formula & symmetry & method & zero-frequency electronic refractive index & high-frequency dielectric constant & refractive index at a wavelength of 589 nm & Δn (long-wavelength limit) & refractive-index anisotropy at 589 nm & V_d \\
\hline
TaAmRa2O6 & R-3 & r2SCAN shifted to the HSE06 gap & 2.03 & 4.11 & 2.08 & 0.002 & 0.006 & 21 \\